methylated amorphous SiO2 (a model of SiOCH), with 2.8 Si-CH3 and 1.4 OH per nm², reaction C3H9Si* + NH3 → C3H11NSi + H* at a full inhibitor layer of (dimethylamino)trimethylsilane (bound by SiMe3(NMe2) + H* → SiC3H9* + C2H7N; 0.7 per nm²), 1.45 nm² cell, gas at 10 Pa | transition-state theory on r²SCAN+rVV10 (remark: this method missed its lab check on layers' densities and losses; one patch of a glass that a learned potential made; the slab may have a lower form) | base-10 logarithm of the product desorption rate constant in s⁻¹ at 250 °C 10.7 | log10 of the reaction probability at 250 °C -15.3